Simulation summary

alpha-Si3N4 (space group #159)
functional: PBEsol+D3(BJ)
remark: doubtful: it includes the strain energy of another functional's geometry
formation enthalpy: -1.43 eV per atom
lab value: formation enthalpy -850.9 kJ/mol (α)

KAlF4 (space group I-4m2)
functional: SevenNet-l3i5+D3(BJ) (machine-learned potential)
formation enthalpy: -3.34 eV per atom

HfTiS2Se2 (space group P2/m)
functional: r2SCAN meta-GGA
remark: doubtful: it includes the strain energy of another functional's geometry
formation enthalpy: -1.50 eV per atom

Y3LuO3S3 (space group Pm)
functional: RPBE
remark: doubtful: it includes the strain energy of another functional's geometry
formation enthalpy: -2.72 eV per atom

Si5GeC6 (space group P31m)
functional: PET-OMat-S (machine-learned potential)
formation enthalpy: -0.15 eV per atom

HfZr2S4Se2 (space group #8)
functional: PET-OMat-S+D3(BJ) (machine-learned potential)
formation enthalpy: -1.57 eV per atom

TlGaSe2 (space group #140)
functional: MACE-MPA-0 (machine-learned potential)
formation enthalpy: -0.58 eV per atom

Cu3In2AlO6 (space group C2/m)
functional: MACE-MPA-0 (machine-learned potential)
formation enthalpy: -1.54 eV per atom

Pb3Si2C3 (space group #156)
functional: DFT-LDA
formation enthalpy: 0.53 eV per atom

LiAl5O8 (space group Pmna)
functional: MACE-MPA-0 (machine-learned potential)
formation enthalpy: -3.09 eV per atom

MoO3-II
functional: WC
remark: doubtful: it includes the strain energy of another functional's geometry
formation enthalpy: -1.93 eV per atom
lab value: MoO3 (molybdite, Pnma): formation enthalpy -745.2 kJ/mol (298 K)

ZnSiO3 (space group #72)
functional: DFT (PBEsol)
formation enthalpy: -2.28 eV per atom
lab value: ZnSiO3 (phase not stated): formation enthalpy -1262 kJ/mol